{"formula": "NbRu2RhAl2", "sg": "P4mm", "xc": "mBEEF", "electronic DOS in a window of about ±0.4 eV centered on the Fermi energy [states/eV per atom]": 0.446}
{"formula": "monoclinic Al2Zn2Mg7", "sg": "C2/m", "xc": "MACE-MPA-0 (machine-learned potential)", "volume per atom [Å^3/atom]": 20.1}
{"formula": "rhombohedral GaTlF6", "sg": "R-3", "case": "neutral thallium-site vacancy (V_{Tl}), 32-atom cell, μ_i = μ_i(pure element)", "xc": "DFT (PBEsol)", "E_form [eV]": 10.92}
{"formula": "LaYbSe2S", "sg": "Cmc21", "xc": "SOGGA", "CBM effective mass [m_0]": 0.53}
{"formula": "rhombohedral ordered In0.5Al0.5Sb", "sg": "R3m", "case": "(11-20) face, film 11.2 angstroms in thickness", "xc": "DFT (r2SCAN)", "ionisation energy [eV]": 4.93}
{"formula": "hexagonal CuTi6Te2", "sg": "P-62m", "xc": "DFT-LDA", "remark": "doubtful: it includes the strain energy of another functional's geometry", "formation energy from the elements [eV/atom]": -0.40}
{"formula": "monoclinic NiCo", "sg": "C2/m", "case": "(001) face, film 7.5 angstroms in thickness", "xc": "DFT (r2SCAN)", "work function [eV]": 4.81}
{"formula": "rhombohedral Sn3Cu2", "sg": "R-3c", "case": "(0001) face, film 10.5 angstroms in thickness", "xc": "DFT (r2SCAN)", "surface formation energy [J/m2]": 0.89}
{"formula": "trigonal AgPt2Te3", "sg": "P-3m1", "case": "(0001) face, film 10.3 angstroms in thickness", "xc": "r²SCAN+SOC", "remark": "doubtful: it includes the strain energy of another functional's geometry", "surface formation energy [J/m2]": 0.17}
{"formula": "triclinic Y2P2TeSe", "sg": "P-1", "xc": "PET-MAD-S 1.6 (machine-learned potential)", "volume per atom [Å^3/atom]": 23.1}
{"formula": "triclinic MoWTa2Se8", "sg": "P1", "case": "neutral tungsten on the selenium site (W_{Se}) (site 5 of 8), 24-atom cell, μ_i = μ_i(pure element)", "xc": "MACE-MPA-0 (machine-learned potential)", "remark": "doubtful: it includes the strain energy of another functional's geometry", "E_form [eV]": 4.95}
{"formula": "ZrVI6", "sg": "P-31m", "case": "neutral Ar interstitial, 24-atom cell", "xc": "DFT (r2SCAN)", "remark": "not the ground state", "total magnetization of the cell [μB]": 9, "maximum atom-resolved spin moment [μB]": 2.610}